Calculated properties

Calculations on a Zn atom (bonded to 4 O; 3.14 Å from the defect) at an O vacancy holding one H (charge -1; as H on metal; the missing O was bonded to 2 In and 2 Zn; nearest metals In at 1.7 Å, Zn at 1.8 Å, In at 2.1 Å, Zn at 2.3 Å and Ga at 3.4 Å) in amorphous InGaZnO4 of low density (5.24 g/cm³) with HSE06 on r2SCAN geometries (remark: such values missed their lab check; a learned potential made the glass; it may ionize in a larger cell; metals trap two of the electrons, and in HSE06 such forms are almost never as stable as charge +1) yield a ⁶⁷Zn quadrupole coupling constant (C_Q) of -24.9 MHz. With HSE06 on r2SCAN geometries, we obtain for a Ga atom (bonded to 5 O; 3.61 Å from the defect) at interstitial H (charge -1; as H on metal; nearest metals Ga at 1.7 Å, Ga at 1.8 Å, Ga at 2.6 Å, Ga at 3.2 Å and Ga at 3.4 Å) in amorphous Ga2O3 (remark: such values missed their lab check; a learned potential made the glass; usually not the lowest form at this charge; the sign means little, as η is near 1) a ⁷¹Ga quadrupolar coupling constant C_Q of 17.6 MHz. With ωB97M-V//r2SCAN+rVV10, we obtain for Ta(NtBu)(NMe2)3 adsorbed on α-cristobalite SiO2(101) with 4.9 single silanols per nm² (coverage 0.61 per nm², reacted: TaC10H29N4 (with H2 from the surface, on O)) (remark: the same calculation in r2SCAN+rVV10 missed its lab check; other products may be lower) an adsorption energy of the reacted state relative to the gas-phase molecule (negative if exothermic) of -2.87 eV. With r2SCAN on r2SCAN+rVV10 geometries, we obtain for a polar o-phase (Pca21) HfO₂ (011) film with 10 layers of metal ions and vacuum on both sides (without surface passivation, polar axis along [001]) (remark: not checked against measurements) an E(parent bulk) − E(monoclinic P21/c bulk) of 61.7 meV per cation. Calculations on the band of the rock of BH2 bonded to Ge and Si (one mode per cell) at the reacting site after the step BH3(g) → BH2* + H* (at the two atoms of one dimer (bare Si and bare Ge)) on otherwise H-covered Si(001)-2×1 (2.4 nm² cell) with rev-vdW-DF2 (remark: not checked against measurements; the product may have lower forms) yield an IR band intensity per simulation cell (electric field along the surface normal) of 0.0 km/mol. Calculations on the aqueous cleavage of the Si-N bond of Si(NH2)3-NH2 (a cluster model of silicon nitride) by OH⁻ with N(CH3)4⁺ (3 further explicit waters, etchant at 1 mol/L, its parts already together, associative path) with LC-ωPBE-D3(BJ)/SMD//B3LYP-D4 (remark: this method missed its lab check; in ωB97M-V/SMD it lies below a neighboring minimum, so is no barrier from that side) yield a Gibbs energy ΔG of transition state 2 (transfer of hydrogen) relative to the infinitely separated reactants at 25 °C of 42.3 kJ mol⁻¹. Calculations on gaseous AlMe(OiPr) (name: isopropoxo(methyl)aluminium) with ωB97M-V//ωB97X-D3(BJ) (remark: not checked against measurements) yield a vertical IE of 7.09 eV, an adiabatic ionization energy (AIE) of 6.13 eV, a vertical electron affinity of 0.86 eV, an adiabatic electron affinity (AEA) of 1.20 eV and a VDE (anion) of 1.44 eV. Calculations on a single In_Rh defect on a site 4.5 Å under the stepped (211) surface of Rh with BEEF-vdW on rescaled rev-vdW-DF2 geometries (remark: the same calculation in rev-vdW-DF2 missed its lab check on pure metals) yield a ΔE for host + InH₃(g) → host with In in place of one Rh + 3/2 H₂(g) + Rh(s) of -2.17 eV.